DFT results

[r2SCAN+rVV10] trigonal CaMg2N2(10-11)/orthorhombic BaMgF4(010) junction: work of separation per unit area = 0.593 J/m^2, closest atomic contact across the interface = 2.05 angstrom, interface dipole = -0.0905 eV
[HSE06+SOC] ZnCdSe (Zn fraction 0.6875)–Zn0.5625Cd0.1875Mg0.25Se heterointerface on a (001) Zn0.75Cd0.25Se substrate: conduction band step from Zn0.6875Cd0.3125Se to Zn0.5625Cd0.1875Mg0.25Se = 0.207 eV, valence band step from Zn0.5625Cd0.1875Mg0.25Se to Zn0.6875Cd0.3125Se = 0.209 eV, calculated band gap E_g of Zn0.6875Cd0.3125Se = 1.91 eV, calculated band gap E_g of Zn0.5625Cd0.1875Mg0.25Se = 2.32 eV
[r2SCAN+rVV10 with HSE06 band edges] Pnma Cs2S(001) on Fm-3m CaSe(100): valence band step from CaSe to Cs2S = 0.303 eV, conduction band step from CaSe to Cs2S = 0.675 eV
[HSE06+SOC] GaN–AlGaN (Al fraction 0.3125) heterointerface on a (0001) ZnO substrate (remark: this method failed a lab check: barrier for holes): valence band step from Al0.3125Ga0.6875N to GaN = 0.196 eV
[r2SCAN+rVV10] cubic TiC(100)/rhombohedral Ca2PI(10-14) junction: closest atomic contact across the interface = 1.88 angstrom, interface dipole = 2.51 eV
[r2SCAN+rVV10 with HSE06 band edges] cubic ZnAl2O4(111) grown on monoclinic AlGa3N4(010) [wurtzite (11-20)]: valence band step from AlGa3N4 to ZnAl2O4 = -0.579 eV, conduction band step from AlGa3N4 to ZnAl2O4 = 1.73 eV
[r2SCAN] cubic Zr2IrZn (space group #225): B_0 = 156 GPa
[r2SCAN] tetragonal Pm2YSi2 (space group #127): crystal density = 5.72 g/cm^3, signed distance to the hull of all other phases (positive above) = -20 meV per atom, Fermi-level density of states = 0.57 per eV per atom